Calculated properties

rhombohedral Cd5S3Se2 in R3m, No. 160 | AM05 | calculated band gap 0.7 eV
tetragonal HfCrC2 in P4/mmm, No. 123 | revTPSS (remark: not the ground state) | density of states within about 0.2 eV of the Fermi energy 0.539 states/eV per atom | average electron speed at the Fermi level 3.060 10⁵ m/s | spin polarization around the Fermi energy 63.24 % | maximum site-projected spin moment 1.886 Bohr magnetons
monoclinic CoPt3Ni4Si8 in Cm, No. 8, -1.5% uniaxial strain along [001] | PBEsol | cell volume per atom 13 Å³/atom
trigonal TiMo2PtS8 in P3m1, No. 156 | PBE+D3(BJ) | density 5.405 g/cc | mean NN distance 2.409 Å | length of lattice vector a 3.229 Å | unit cell dimension c 23.52 Å | average distance from the Pt site to its 6 nearest neighbors 2.425 Å
MnFeNi in P3m1, -0.75% uniaxial strain along [0001] | MEAM (force field) | strain energy Es 0.424 meV per atom | axial stress under uniaxial loading (tensile positive) -1.542 GPa
rhombohedral LuInGa2O6 in R3, No. 146 | PET-MAD-S 1.6 (machine-learned potential) | cell volume per atom 11 Å³/atom
rhombohedral MgZnO2 in R3m, No. 160, -1.5% biaxial strain in the (0001) plane | PET-MAD-S 1.6+D3(BJ) (machine-learned potential) | cell volume per atom 11 Å³/atom
orthorhombic CaTiAsCl in Pmm2, No. 25 | PBEsol (remark: doubtful) | net magnetic moment μ 0.5 μB/atom
cubic RuGe in Pm-3m, No. 221 | LDA | cell volume per atom 13 Å³/atom
wurtzite aluminium nitride in P63mc, No. 186, +0.5% biaxial strain in the (10-10) plane | PW91 | calculated smallest direct gap 4.025 eV [observed: unstrained AlN (P63mc): band gap 6.23 eV (300 K)]
VSeTe, free-standing 2D crystal, +1% biaxial strain in its plane | r2SCAN | net magnetic moment μ 0.3 μB/atom
PbSrTi2O6 in Pmm2, on the lattice of BaSrTi2O6 | r2SCAN+rVV10 | calculated band gap 2.4 eV [observed: Pb0.5Sr0.5TiO3 (alloy): optical gap 3.55 eV (film)]
trigonal CaZn2P2 in P-3m1, No. 164, +3% biaxial strain in the (10-10) plane, other dimensions held | PBEsol | lowest zone-center optical phonon frequency (negative if imaginary) 81.69 cm^-1
rhombohedral IrCo3GeSi3 in R3, No. 146, at 7.5 GPa | PBE | calculated band gap 0.0 eV
tetragonal Sr2ZrPbO6 in P4/mmm, No. 123 | PBEsol | calculated band gap 0.8 eV
trigonal Nb2W2Se5Te3 in P3m1, No. 156 | LDA+SOC | density of states within about 0.4 eV of the Fermi energy 0.438 states/eV per atom